Computed values

| formula | symmetry | method | remark | result |
|---|---|---|---|---|
| P21/c Ca3WO6(010) on F-43m GaAs(110) | - | r²SCAN+rVV10 with HSE06 band edges | - | valence band offset ΔE_v (positive if lower in GaAs) -3.60 eV; conduction band offset ΔE_c (positive if lower in GaAs) -0.283 eV |
| CuPd(110) in contact with Si-terminated X1 oxyorthosilicate-structured La2SiO5(010) | - | r²SCAN+rVV10 | - | interlayer distance at the interface 1.78 Å |
| cubic titanium carbide | - | r2SCAN meta-GGA | - | ε_misfit on 4H-SiC(0001) (best match with symmetry retained) 0.6 %; minimal coincident interface area (MCIA) with 4H-SiC(0001) at 2% tolerance 8 Å²; ε_misfit on 4H-SiC(0001) (best simple match with symmetry retained) 0.6 %; in-plane strain for the closest simple match to a 4H-SiC(0001) substrate 0.6 % |
| I41/amd Sn(101) on P212121 BaSiO3(001), fit 2 | - | r²SCAN+rVV10 with HSE06 band edges | this method failed a lab check: a barrier's change between two metals on one substrate | Schottky barrier to the conduction band 2.57 eV; Schottky barrier to the valence band 3.88 eV |
| Fm-3m MgS(100) on Pm-3m CsHgF3(100) | - | r²SCAN+rVV10 with HSE06 band edges | - | valence band offset ΔE_v (positive if lower in CsHgF3) 1.40 eV; conduction band offset ΔE_c (positive if lower in CsHgF3) 2.90 eV |
| film of F-43m InP(110) on P2_1/c As2Se3(010) | - | r²SCAN+rVV10 | - | ideal work of separation 0.404 J/m^2; minimum atom–atom distance between film and substrate 2.96 Å; interface dipole Δ 0.289 eV |
| BN/ZrSeS van der Waals heterostructure | - | r²SCAN+rVV10 with HSE06 band edges | - | conduction band offset ΔE_c (positive if lower in ZrSeS) 3.83 eV |
| P4/mbm Nb3Si2(110) on P-3m1 MgCl2(0001) | - | r²SCAN+rVV10 | - | minimum atom–atom distance between film and substrate 3.48 Å; interface dipole Δ 0.625 eV |
| film of Fm-3m Li2O(111) on Fm-3m ZrO2(111) | - | r²SCAN+rVV10 | - | ideal work of separation 0.386 J/m^2; minimum atom–atom distance between film and substrate 2.30 Å; interface dipole Δ -0.461 eV |
| Fm-3m Ir(100) on P4/mmm TiAl(001), fit 4 | - | r²SCAN+rVV10 | - | ideal work of separation 7.83 J/m^2; minimum atom–atom distance between film and substrate 2.63 Å; work function of Ir minus that of TiAl 1.01 eV |
| InGaAs (In content 25%)–InAlAs (In content 50%) heterointerface on a (001) InP substrate | - | HSE06 + spin-orbit coupling | - | conduction band offset ΔE_c (positive if lower in In0.25Ga0.75As) 0.448 eV; valence band offset ΔE_v (positive if lower in In0.5Al0.5As) 0.373 eV; calculated E_g(In0.25Ga0.75As) 0.609 eV; calculated E_g(In0.5Al0.5As) 1.43 eV |
| Rh2Si | Pnma, No. 62 | r2SCAN meta-GGA | - | modulus of elasticity in shear 81 GPa; modulus of elasticity in tension 218 GPa |
| Pm-3m KMgF3(110)/P-4m2 AlGaAs2(100) [zincblende (110)] interface, lattice match 2 | - | r²SCAN+rVV10 with HSE06 band edges | - | valence band offset ΔE_v (positive if lower in AlGaAs2) -6.98 eV; conduction band offset ΔE_c (positive if lower in AlGaAs2) 1.07 eV |
| Ge(100) contacted by Na | - | r²SCAN with HSE06 band edges | this method failed a lab check: a barrier's change between two contacts on one III–V crystal; this method failed a lab check: a barrier's change between two nitrides or other such compounds on Si or Ge | Schottky barrier to the conduction band 0.477 eV; Schottky barrier to the valence band 0.175 eV |
| film of Im-3m Fe(110) on Imma MgB7(010) | - | r²SCAN+rVV10 | this method failed a lab check: work of separation | ideal work of separation 2.69 J/m^2 |
| film of P6_3/mmc Tc(0001) on Pnma TiSi(110), lattice match 4 | - | r²SCAN+rVV10 | - | ideal work of separation 3.93 J/m^2; minimum atom–atom distance between film and substrate 2.35 Å; work function of Tc minus that of TiSi 0.288 eV |